Formula, Symmetry, System, Method, Median optical transition energy [eV], Strain-induced change in total energy [meV atom⁻¹], Uniaxial stress σ (positive in tension) [GPa]
LiAgAl₂Sn₂Se₈, Imm2, +0.5% [001] uniaxial strain, r2SCAN meta-GGA, 4.693, 0.062, 0.190